{"compound": "BCl3 adsorbed on bare tetragonal W2N(001), of the β-Mo2N type", "system": "coverage 0.68 per nm², intact", "method": "r²SCAN+rVV10", "remark": "the surface is metastable, as it has a lower form", "deformation energy of the surface [eV]": 0.26, "adsorbate distortion energy [eV]": 3.15, "interaction energy of the strained adsorbate and surface in the distortion/interaction analysis [eV]": -6.37, "nonlocal correlation contribution to the adsorption energy (dispersion) [eV]": -0.48, "zero-point vibrational energy difference upon adsorption [eV]": -0.01, "highest-frequency harmonic mode of the adsorbate [cm⁻¹]": 769}
{"compound": "SiMe3(NMe2) adsorbed on Ge(111), with one Cl on each top Ge atom", "system": "adsorbed as the whole molecule, 0.80 per square nanometre", "method": "r²SCAN+rVV10", "deformation energy of the surface [eV]": 0.01, "adsorbate distortion energy [eV]": 0.01, "interaction energy of the strained adsorbate and surface in the distortion/interaction analysis [eV]": -0.52, "nonlocal correlation contribution to the adsorption energy (dispersion) [eV]": -0.32}